First-principles data

Calculations on In3PAs2 [I-4m2] (+3% biaxial strain in the (001) plane) with GGA-PBEsol yield a min. optical phonon freq. at Γ (imag. as negative) of 50.48 cm-1.
Calculations on Ba2ZnN2 [I4/mmm] (-3% biaxial strain in the (100) plane, other dimensions held) with MACE-MPA-0 (machine-learned potential) yield a min. optical phonon freq. at Γ (imag. as negative) of 74.17 cm-1.
With GGA-PBEsol, we obtain for a 2D form of BN (+0.75% biaxial strain in its plane) a min. optical phonon freq. at Γ (imag. as negative) of 804.4 cm-1.
Calculations on cubic Li-Mg-Sn compound Li2MgSn [Fm-3m] (on the lattice of Li2MgPb) with PET-MAD-S 1.6 (machine-learned potential) yield a min. optical phonon freq. at Γ (imag. as negative) of 120.1 cm-1.
Calculations on rhombohedral gallium aluminum antimonide (Ga6AlSb7) [R3m] with PET-OMat-S (machine-learned potential) yield a min. optical phonon freq. at Γ (imag. as negative) of 26.42 cm-1.
With PBE+D3(BJ), we obtain for trigonal Te a min. optical phonon freq. at Γ (imag. as negative) of 78.20 cm-1.
Calculations on wurtzite BeS with GGA-PBEsol yield a min. optical phonon freq. at Γ (imag. as negative) of 156.4 cm-1, a mean electronic dielectric constant ε∞ of 5.401, a n_avg (long-wavelength limit, mean over directions) of 2.324 and a refractive index difference ne − no of 0.027.
With GGA-PBE, we obtain for tetragonal ordered Hf0.5Zr0.5O2 [P-4m2] a min. optical phonon freq. at Γ (imag. as negative) of 62.68 cm-1.
Calculations on trigonal ZnGeN2 [P3m1] (+0.8% uniaxial strain along [11-20]) with LDA yield a min. optical phonon freq. at Γ (imag. as negative) of 119.4 cm-1.
With MACE-MPA-0 (machine-learned potential), we obtain for tetragonal strontium titanium lead oxide (Sr2TiPbO6) [P4/mmm] a min. optical phonon freq. at Γ (imag. as negative) of -236.4 cm-1.
With GGA-PBEsol, we obtain for orthorhombic ordered In0.5Al0.5N [Pmn21] a min. optical phonon freq. at Γ (imag. as negative) of 99.66 cm-1.
Calculations on ZrCrO5 [Pm] with PET-MAD-S 1.6 (machine-learned potential) yield a min. optical phonon freq. at Γ (imag. as negative) of -569.8 cm-1.